DFT results

Within LAK on r²SCAN geometries, an O atom (bonded to 1 In, 1 Ga and 2 Zn; 2.95 Å from the defect) at interstitial H (charge -1; as H on metal; nearest metals Ga at 1.7 Å, Zn at 1.8 Å, Ga at 3.1 Å, In at 3.4 Å and In at 3.5 Å) in amorphous InGaZnO4 of low density (4.75 g/cm³) (remark: such values missed their lab check; a learned potential made the glass; usually not the lowest form at this charge) is found to have an electric quadrupole coupling constant C_Q of the O-17 nucleus of 2.49 MHz.